ZnPtSr2 (R3m, #160) / HSE06 hybrid DFT / density of states within about 0.2 eV of the Fermi energy: 0.502 states/eV per atom / average electron speed at the Fermi level: 6.004 10⁵ m/s
TiAgAl5 (P4/mmm) / HSE06 hybrid DFT / density of states within about 0.2 eV of the Fermi energy: 0.315 states/eV per atom